compound; case; theory; result
first intermediate in the aqueous cleavage of the Ge-Si bond of Ge(OSiH3)2(SiH3)-SiH3 (a cluster model of SiGe under its native oxide) by HF2⁻; "3 further explicit waters, etchant at 1 mol/L, associative path; at this point: adduct"; ωB97M-V/SMD//B3LYP-D4; "Ge–Si(leaving group) Wiberg bond index 0.93; IAO atomic charge at the Ge centre 0.85 e; intrinsic atomic orbital (IAO) charge of the departing silicon 0.43 e; Ge-F WBO (newly formed bond) 0.20"
first transition state in the aqueous oxidation of the Ge-Si bond of GeH(GeH3)(SiH3)-SiH3 (a cluster model of SiGe) by HO2⁻; "3 further explicit waters, etchant at 1 mol/L, multistep oxidation; at this point: Si-O forms"; ωB97M-V/SMD//B3LYP-D4; "Ge–Si(leaving group) Wiberg bond index 0.98; IAO atomic charge at the Ge centre -0.07 e; intrinsic atomic orbital (IAO) charge of the departing silicon 0.49 e"